Calculated properties

Compound  Space group  System  Method  Remark  Result
monoclinic zirconium oxide  P21/c  Mg-Ta pair (Mg_Zr–Ta_Zr), most favourable atomic arrangement for each defect charge  hybrid DFT (HSE06)  not checked against measurements  ΔEf (q = -1, EF = E_VBM) at a hydrostatic volume change ΔV/V0 = -1.5% -62 meV; ΔEf (q = -1, EF = E_VBM) at a hydrostatic volume change ΔV/V0 = +1.5% 77 meV; strain-induced shift in formation energy under -2% in-plane biaxial strain on (001), q = -1, EF = E_VBM -134 meV; strain-induced shift in formation energy under +2% in-plane biaxial strain on (001), q = -1, EF = E_VBM 117 meV; formation energy change ΔE_form at the VBM for defect charge -1 (uniaxial stress ∥ [100], -1% strain) 12 meV; formation energy change ΔE_form at the VBM for defect charge -1 (uniaxial stress ∥ [100], +1% strain) -9 meV
clean AlN(10-10) surface  -  O atom (bonded to N, and to Al of the surface) of intact adsorbed N2O, coverage 1.08 × 10¹⁴ cm⁻²  HSE06 ΔSCF on r²SCAN+rVV10 geometries  not checked against measurements  O 1s XPS chemical shift referenced to the O atom bonded to N in the free N2O molecule -5.24 eV
alpha-Al2O3  R-3c  F on O's site next to Ge on Al's site, charge +1, spin 1/2, about C1 symmetry, nucleus: O with 3 Al at 1.85 to 1.98 Å and 1 Ge at 2.13 Å, 2.13 Å from the atom with the most spin  hybrid DFT (HSE06)  this charge is never the stable one  local p-channel spin population (PAW-sphere projection) 0.069 electrons
the gas-phase oxidative addition Rh(MeCp) + CH4 → RhH(MeCp)(CH3)  -  -  PBE0-D3(BJ)//ωB97X-D3(BJ)  the same calculation in ωB97M-V missed its lab check on transition metals' reaction enthalpies  enthalpy of reaction at 298 K -62.6 kJ/mol
monoclinic HfO2  P21/c  F on O's site next to In on Hf's site, charge -1, spin 1/2, on the O site with 3 Hf at a mean 2.08 Å, about C1 symmetry, nucleus: O with 3 Hf at 2.10 to 2.16 Å and 1 In at 2.33 Å, 2.33 Å from the atom with the most spin  r²SCAN on HSE06 geometries  this charge is never the stable one; in a test radical the isotropic part was over 25% off the all-electron value  a_iso(¹⁷O) -107 MHz; anisotropic part b of the ¹⁷O hyperfine interaction (A∥ = a_iso + 2b) -5.70 MHz
Si–Si bond cleavage in the SiGe cluster model SiF3-Si(SiH3)2GeH3 by F⁻ in aqueous solution  -  microsolvated by 3 extra waters, 1 mol/L etchant, associative route  PBE0-D3(BJ)/SMD//B3LYP-D4  this method missed its lab check; the vibrations don't confirm a saddle  relative free energy of TS3 with respect to the isolated reactants (Si-Si bond scission, at 25 °C) 25.8 kJ/mol
amorphous In-Ga oxide (In:Ga = 1:5)  -  O atom (bonded to 3 Ga; 2.65 Å from the defect) at an O vacancy (charge 0; the missing O was bonded to 1 In and 2 Ga; nearest metals Ga at 1.6 Å, Ga at 2.1 Å, In at 2.2 Å, Ga at 3.0 Å and Ga at 3.3 Å)  LAK on r²SCAN geometries  such values missed their lab check; a learned potential made the glass  ¹⁷O quadrupole coupling C_Q (eQV_zz/h) 5.40 MHz
otherwise H-covered Si(001)-2×1, with its top layer of Ge  -  band of the wag of SiH2 bonded to two Ge (one mode per cell) at the reacting site before the step SiH2* → Si* + H2(g) (bridging the two atoms of one dimer (Ge and Ge)), in-plane cell area of 2.4 nm²  DFT (PBEsol)  not checked against measurements; rough, from few k-points  sum of the two in-plane components of the infrared intensity per cell 66 km/mol
single F atom adsorbed on monolayer 1T-PtS2  -  -  DFT (PBEsol)  not checked against measurements  adsorption energy relative to the free atom (negative = bound) -2.290 eV
amorphous In-Ga oxide (In:Ga = 2:1)  -  In atom (bonded to 5 O; to 6 O without the defect; 2.50 Å from the defect) at interstitial H (charge -1; as a hydroxyl; nearest metals In at 2.4 Å, In at 2.5 Å, In at 2.5 Å, In at 2.9 Å and Ga at 3.2 Å)  DFT (r2SCAN)  not checked against measurements; a learned potential made the glass; it may ionize in a larger cell; metals trap two of the electrons, and in HSE06 such forms are almost never as stable as charge +1; includes a lasting rearrangement of the glass; without the cell's charged background, about 0.2 eV higher per unit of positive charge; with the core hole its sign may differ  initial-state In 1s core-level binding energy shift relative to the In average in the defect-free film 0.40 eV; initial-state In 1s core-level shift (CLS) from the same atom's binding energy in the pristine structure 0.29 eV
amorphous In-Zn oxide (In:Zn = 1:5)  -  O atom (of a hydroxyl; neighbours Zn at 1.97 Å (which has 5 O), Zn at 2.05 Å (5 O), Zn at 2.09 Å (5 O); H at 0.969 Å; 0.97 Å from the defect) at interstitial H (charge +1; as a hydroxyl; nearest metals Zn at 2.4 Å, Zn at 2.5 Å, Zn at 2.5 Å, Zn at 2.6 Å and Zn at 2.6 Å)  r²SCAN ΔSCF  a learned potential made the glass; includes a lasting rearrangement of the glass; without the cell's charged background, about 0.2 eV higher per unit of positive charge  ΔEB(O 1s) with respect to the pristine-film O average 1.28 eV
monoclinic gallia  -  Be-Ge pair (Be_Ga–Ge_Ga), charge +1, spin 1/2, on the Ga site with 4 O at a mean 1.84 Å and the Ga site with 4 O at a mean 1.84 Å, about C1 symmetry, nucleus: Ga with 6 O at 1.91 to 2.12 Å, 2.12 Å from the atom with the most spin  r²SCAN on HSE06 geometries  the isotropic part lacks core polarization; in a test radical the isotropic part was over 25% off the all-electron value  gallium-69 contact hyperfine constant -44.3 MHz; axial hyperfine coupling constant b of ⁶⁹Ga (with A∥ = a + 2b) -1.03 MHz
elementary step *SiICH2CHCH2 → *SiCH2CHCH2 + *I on the Ni/Si-terminated (010) facet of NiSi in the cell setting with b < a < c  -  -  optB88-vdW//rev-vdW-DF2  the same calculation in rev-vdW-DF2 missed its lab check  Ea from the adsorbed reactant 0.13 eV
rutile GeO2 (P42/mnm) with Si/(Si+Ge) = 6.25% (2.2×10²¹ cm⁻³)  -  non-SOC calculation, ordered array of neutral impurities, host at its undoped r2SCAN lattice constants  HSE06 on r²SCAN geometries  not checked against measurements  conduction band velocity normalized to the undoped band's at the level one electron per dopant would reach (corrected for the dopant array's band folding) 0.99; spectral weight of the unfolded conduction band at the level corresponding to one electron per dopant 98 %; silicon admixture in the conduction band at the level reached if each dopant gave one electron 1.0 %; conduction-band character from the original atom on the dopant site before substitution, at the one-electron-per-dopant Fermi level 3.4 %
a single Ta adatom on bare MgO(100)  -  -  r²SCAN+rVV10  functionals disagree on its spin  nearest-neighbor O distance at the lowest-energy site 1.92 Å; vertical distance above the outermost atom of the clean surface, at the minimum-energy site 2.11 Å; q_Bader at the most stable adsorption site -0.12 e; abs(μ_spin) on the adatom (Hirshfeld, lowest site) 0.96 Bohr magnetons
elementary step CC(O)O* + * → CO2* + C* on Pt(111)  -  -  harmonic transition-state theory on RPBE//rev-vdW-DF2  -  log10 of the forward rate constant in s⁻¹ at 200 °C 12.0; log10 of the forward rate constant in s⁻¹ at 300 °C 12.5; log10 of the forward rate constant in s⁻¹ at 400 °C 12.8; log10 of the reverse rate coefficient in s⁻¹ per surface site at 300 °C, for unit coverages of the reacting species 2.0